Computed values

DFT (r2SCAN) predicts that CrPt2 (Cm) has a magnetization M of 1.23 Bohr magnetons per atom.
hybrid DFT (HSE06) gives IrZrSr2O6 (C2/m) (pressure: 2 GPa) a magnetization M of 0.10 Bohr magnetons per atom.
mBEEF predicts that Ni2ZrSi2 (I4/mmm) (+2.25% shear, axes [100] and [001]) has a density of states N(E) averaged over approximately EF ± 0.2 eV of 0.533 states/eV per atom.
mBEEF predicts that C16H24B2P2 (P-1) has a conduction-band effective mass of 2.24 m₀.
In the lab, Mn3Ge (phase not stated) at ambient pressure shows a band gap of 0 eV (a metal, no gap). PBEsol+DMFT predicts that Mn3Ge (P6_3/mmc) (pressure: 8 GPa) has a calculated VBM–CBM gap of 0.00 eV.
SevenNet-l3i5 (machine-learned potential) predicts that SnIr6Ge (P4/nbm) has a polycrystalline shear modulus in the Voigt-Reuss-Hill approximation of 44.47 GPa, a VRH-averaged elastic modulus E of 127.2 GPa, a Γ-point frequency of the computational cell's topmost phonon branch of 252.8 1/cm, a total energy with respect to the I-42m-ordered phase of -0.158 meV per atom, a Poisson's ratio (Voigt–Reuss–Hill average) of 0.429 and a polycrystalline longitudinal sound velocity of 4.438 km s⁻¹.
SCAN gives CoMoGe (P6_3/mmc) (pressure: 6 GPa) a density of states N(E) averaged over approximately EF ± 0.2 eV of 0.994 states/eV per atom.
Experiment gives Fe3Si (Fm-3m) a = 5.64 Å and a density of 7.25 g/cm³ (D0_3, from lattice parameters). DFT (r2SCAN) gives Fe3Si (Fm-3m) a unit cell dimension a of 5.619 Å, a crystallographic density Dx of 7.322 g/cm3 and an average distance from each atom to its closest neighbor of 2.433 Å.
BEEF-vdW gives InPd4Mn3 (I4/mmm) (pressure: 2 GPa) (remark: not the ground state; doubtful: it relaxed to a cell whose proportions differ from the given one's by over 8%) a density of states N(E) averaged over approximately EF ± 0.2 eV of 0.456 states/eV per atom, a spin polarization around the Fermi energy of -27.35 % and a maximum site-projected spin moment of 4.059 μ_B.
PET-MAD-S 1.6 (machine-learned potential) gives AgTiHfMg (P4mm) a lowest zone-center optical phonon frequency (negative if imaginary) of 92.30 1/cm.
rev-vdW-DF2 predicts that TaSeS (R3m) (ordering with R3m symmetry, 25% of pairs unlike) has a formation enthalpy of -1.00 eV atom⁻¹.
hybrid DFT (HSE06) gives InCaAsS (R3m) (remark: doubtful) a harmonic mean of the directional hole effective masses of 0.244 m₀.
rVV10 gives C18H4Cl4As4S4 (P-1) (+1.5% uniaxial deformation along [001]) a mean atomic volume of 15.9 Å³ per atom.
PET-OMat-S (machine-learned potential) gives Ni3Co4Ir (P3m1) (remark: without LO-TO splitting) a highest phonon wavenumber at q = 0 (without LO–TO splitting) of 279 1/cm.
DFT-PBEsol predicts that Mn2GeAl (P4/mmm) has a lowest zone-center optical phonon frequency (negative if imaginary) of 166.6 1/cm.
DFT-PBEsol gives Sn4Cu3 (P-3m1) a formation enthalpy of 0.00 eV atom⁻¹.
DFT (LDA) gives TiPdAu (I4mm) (-3% uniaxial strain along [110]) a density of states N(E) averaged over approximately EF ± 0.2 eV of 0.539 states/eV per atom, an average Fermi velocity of 3.596 10⁵ m/s, an energy relative to the unstrained structure of 12.61 meV per atom and an applied uniaxial stress (σ > 0 for tension) of -8.848 GPa.
MACE-MPA-0 (machine-learned potential) predicts that AlAgS2O8 (C2/m) has a formation enthalpy of -1.73 eV atom⁻¹.
HSE06+D3(BJ) predicts that Hf3Se2Te4 (P-3m1) has a calculated VBM–CBM gap of 0.00 eV.
r2SCAN+SOC predicts that Ba4In (I4/m) has a mean atomic volume of 54.5 Å³ per atom.
As measured, Ni2UGe2 (I4/mmm) has a band gap of 0 eV (ThCr2Si2 type, a metal, no gap). rVV10 gives Ni2UGe2 (I4/mmm) a calculated VBM–CBM gap of 0.00 eV.
DFT-PBEsol predicts that PtCr2WP (P4/mmm) has a density of states N(E) averaged over approximately EF ± 0.4 eV of 1.190 states/eV per atom, a polycrystalline shear modulus in the Voigt-Reuss-Hill approximation of 57.91 GPa, a VRH-averaged elastic modulus E of 154.4 GPa, a Γ-point frequency of the computational cell's topmost phonon branch of 658.8 1/cm, a maximum site-projected spin moment of 1.559 μ_B and a Poisson's ratio (Voigt–Reuss–Hill average) of 0.334.
DFT (r2SCAN) predicts that Hf3TiRh4Ge4 (Pm) has a mean bond length between the Ge site and its 9 nearest neighbours of 2.658 Å.
hybrid DFT (HSE06) gives In5Ag2 (C2/m) (remark: doubtful: it includes the strain energy of another functional's geometry) a formation enthalpy of 0.02 eV atom⁻¹.
hybrid DFT (HSE06) gives SrBa2I6 (P-62m) a K0 of 24 GPa.
MACE-MPA-0 (machine-learned potential) predicts that MnCrHf2 (Fm-3m) (uniaxial strain ∥ [111]: -3%, transverse dimensions constant) has an energy relative to the unstrained structure of 9.154 meV per atom and an applied uniaxial stress (σ > 0 for tension) of -6.214 GPa.
MACE-MPA-0 (machine-learned potential) gives Ta5WCo4 (P4/mmm) a formation enthalpy of -0.11 eV atom⁻¹.
mBEEF predicts that CaB2S4 (I4/m) (remark: doubtful) has a conduction-band effective mass of 1.81 m₀.
DFT (r2SCAN) predicts that C4H9NO2Se (P-1) (pressure: 6 GPa) has a calculated VBM–CBM gap of 3.81 eV.
MACE-MPA-0 (machine-learned potential) predicts that AlKSe2 (I4/mcm) (ε_biax = +1.2% in the (001) plane) has a mean atomic volume of 27.7 Å³ per atom.
Experiment gives Sb2Se3 (orthorhombic, Pnma) a formation enthalpy of -127 kJ/mol. DFT-PBEsol gives Sb2Se3 (antimony selenide) (R-3c) a formation enthalpy of -0.17 eV atom⁻¹.
hybrid DFT (HSE06) gives NiPt2Fe3 (P3m1) a calculated VBM–CBM gap of 0.00 eV.